Compound, Space group, Case, Functional, Remark, Result, measured
Sn2ZrS6, #148, -, sX-LDA, -, calculated band gap Eg 1.0 eV, -
MgCaSbH, #129, lattice fixed to that of CaMgBiH, r2SCAN, -, lowest ω_opt(Γ) (< 0 if imaginary) 71.47 cm^-1, -
YLuAl2O6, R-3, -, SevenNet-l3i5 (machine-learned potential), -, compression modulus 143 GPa, -
Ag2NaKSe2, #164, -, PBEsol, -, elastic tensor component C44 13.49 GPa; isotropic Poisson ratio (VRH) 0.295; isotropic aggregate VP 3.307 km s⁻¹; transverse elastic wave velocity in the polycrystal 1.782 km s⁻¹; θD from elastic constants 205.2 K, -
NiAgCu2, P2/m, -, PET-OMat-S (machine-learned potential), -, lowest ω_opt(Γ) (< 0 if imaginary) 73.42 cm^-1, -
chalcopyrite magnesium silicon nitride, -, -, r2SCAN, -, "ρ 3.160 g/cc; nearest-neighbor distance averaged over all atoms 1.836 Å; cell length a 4.592 Å; lattice parameter c 8.012 Å; ⟨dNN⟩ (Mg site, 4-fold coordination) 2.093 Å", "MgSiN2 (Pna21): density = 3.14 g/cm³ (ceramic, 300 K)"
SnCuZr, #186, -, LDA, -, volume per atom 18 Å^3/atom, -
GaIn3Se3S, #8, pressurized to 2 GPa, r²SCAN+D3(BJ), -, longest Ga–neighbour distance in the first coordination sphere 2.611 Å; relative change in volume ΔV/V0 -5.812 %, -
EuOH, #166, -, r2SCAN, -, lowest ω_opt(Γ) (< 0 if imaginary) 102.2 cm^-1, -
ordered Cd0.625Hg0.375S, #156, under biaxial strain of -1% in the (0001) plane, r²SCAN+D3(BJ)-ATM+SOC, -, volume per atom 25 Å^3/atom, -
CsRbTeSe, P3m1, -, PET-OMAD-S (machine-learned potential), -, lowest ω_opt(Γ) (< 0 if imaginary) 29.12 cm^-1, -
SrAgCuZn, R3m, -, PBEsol, -, elastic tensor component C13 24.77 GPa; elastic tensor component C33 68.90 GPa; elastic tensor component C44 15.27 GPa; free-carrier plasma energy averaged over all directions 6.050 eV; Drude plasma frequency for light polarized in the basal plane 6.910 eV; directionally averaged resistivity–mean free path product 11.74 10⁻¹⁶ Ω m², -
ordered AlP0.5As0.5, #115, +1.2% [001] uniaxial strain, PBEsol on HSE06 bands + SOC, doubtful, "mean transverse electron mobility (⊥ to the loading axis, 300 K) 541.3 cm² V⁻¹ s⁻¹; hole mobility along the stress direction at room temperature 165.3 cm² V⁻¹ s⁻¹", -
KNaTe, #216, -, AM05, -, G_Hill 4.34 GPa; isotropic Young's modulus in the Voigt–Reuss–Hill (VRH) scheme 11.80 GPa; elastic tensor component C11 25.93 GPa; elastic tensor component C12 8.13 GPa; elastic tensor component C44 2.56 GPa, -
In2Ca2S5, #164, -, PET-MAD-S 1.6+D3(BJ) (machine-learned potential), -, volume per atom 25 Å^3/atom, -
CaGeIn4O8, #160, -, r2SCAN, -, εs 13, -
Cd4SSeTe2, #160, -, Stillinger-Weber (force field), -, elastic tensor component C44 23.65 GPa; isotropic Poisson ratio (VRH) 0.278; isotropic aggregate VP 3.798 km s⁻¹; transverse elastic wave velocity in the polycrystal 2.106 km s⁻¹; θD from elastic constants 224.9 K, -
SnPb4Te5, #166, under biaxial strain of -2% in the (0001) plane, r2SCAN, -, cell length a 4.505 Å; lattice parameter c 57.48 Å; ρ 7.818 g/cc; nearest-neighbor distance averaged over all atoms 3.222 Å; shortest Te–neighbor distance in the first coordination shell 3.176 Å; longest Te–neighbour distance in the first coordination sphere 3.251 Å, -
InCuPd2, #123, -, PBEsol, without LO-TO splitting, top zone-centre optical mode 212 cm^-1, -
Sn2Cd2As2PSb, #5, -, HSE12, -, calculated band gap Eg 0.6 eV, -
IrLiK2Cl6, #87, -, r2SCAN, -, calculated minimum vertical band gap 2.098 eV, -
Ca2ScTaO6, P4/mmm, -, HSE06, -, calculated minimum vertical band gap 4.542 eV, -
β-lithium antimonide, -, shear strain of +1.2% between the [110] and [001] directions, optPBE-vdW, -, total energy per atom referenced to zero strain 0.374 meV atom⁻¹; shearing stress (τ) 0.570 GPa, -
ZnNiRuY2, #44, -, rev-vdW-DF2, doubtful: it includes the strain energy of another functional's geometry, formation energy per atom -0.4 eV per atom, -